ensemble Monte Carlo (on r2SCAN's valleys corrected by HSE06) gives rhombohedral SrCdSn2O6 (space group #148) (bands: hse06, direction: fastest, kelvin: 300, field: 300, length: 50) a v_drift (electrons, F = 300 kV/cm) of 1.99 10⁷ cm/s, an average energy per electron in an electric field of 300 kV/cm of 0.195 eV, a mean electron velocity over the first 50 nm of travel (E = 300 kV/cm) of 1.87 10⁷ cm/s and an electron drift mobility in the field direction from Monte Carlo simulation of 170 cm2/V·s.
ensemble Monte Carlo (on r2SCAN's valleys corrected by HSE06) predicts that MgZnO2 (space group Pna21) (bands: hse06, direction: fastest, kelvin: 300, field: 300, length: 50) has a v_drift (electrons, F = 300 kV/cm) of 2.01 10⁷ cm/s, an average energy per electron in an electric field of 300 kV/cm of 0.159 eV, a mean electron velocity over the first 50 nm of travel (E = 300 kV/cm) of 1.89 10⁷ cm/s and an electron drift mobility in the field direction from Monte Carlo simulation of 330 cm2/V·s.